Computed values

compound; system; method; remark; E_b (positive = bound) vs. 2 isolated interstitial H atoms 5.0 Å into a-SiO2, E_F at the VBM of a-InGaZnO4 [eV]; E_B (bound if positive) relative to 2 separate interstitial H atoms at 5.0 Å in a-SiO2, for E_F = E_midgap(a-InGaZnO4) [eV]
O vacancy with 2 added H near the a-SiO2/a-InGaZnO4 interface (model 2); a-SiO2 side of interface 2, d = 5.7 Å; r²SCAN; "one site in one model; includes a wider rearrangement of the stack; the passivant doesn't stay bonded at the defect; an unsure charge correction; its depth differs with its charge; not checked against measurements"; -0.52; -0.52